Simulation summary

Ta2VN3 (Ima2) was studied in r2SCAN (remark: doubtful: two programs disagree under PBEsol), where its mass density equals 11.80 g cm⁻³.

Within LDA, ordered ZnS0.25Se0.25Te0.5 (Amm2) is found to have an E_f of -0.54 eV atom⁻¹.